First-principles data

[DFT-r2SCAN] amorphous oxide of Ga and Zn in the atomic ratio 1:5, Zn atom (neighbours O at 1.94, 1.95 and 1.98 Å; H at 1.64 Å; nearest metal Zn at 2.59 Å; 1.64 Å from the defect) at interstitial H (charge -1; as H on metal; nearest metals Zn at 1.6 Å, Zn at 1.7 Å, Zn at 2.4 Å, Zn at 2.4 Å and Zn at 3.0 Å) (remark: not checked against measurements; a learned potential made the glass; usually not the lowest form at this charge; without the cell's charged background, about 0.2 eV higher per unit of positive charge; with the core hole its sign may differ): initial-state Zn 1s binding-energy shift (relative to its element's mean in the defect-free film) = 0.54 eV, initial-state Zn 1s binding-energy shift (relative to the same atom without the defect) = 0.47 eV